First-principles data

With LAK on r2SCAN geometries, we obtain for an In atom (bonded to 5 O; 3.05 Å from the defect) at interstitial H (charge -1; as H on metal; nearest metals Zn at 1.7 Å, In at 1.9 Å, Zn at 2.4 Å, In at 3.1 Å and Ga at 3.5 Å) in amorphous InGaZnO₄ (remark: such values missed their lab check, which had only other elements; a learned potential made the glass; usually not the lowest form at this charge) a quadrupole coupling C_Q of ¹¹⁵In of -331 MHz.